First-principles data

At the DFT-PBE level, C2GeSi2Sn (Cm) shows a density of states N(E) averaged over approximately EF ± 0.2 eV of 0.094 states/eV per atom. At the optB86b-vdW level, LaCu3Ni2 (Cmmm) shows an atomic volume of 15 A^3/atom.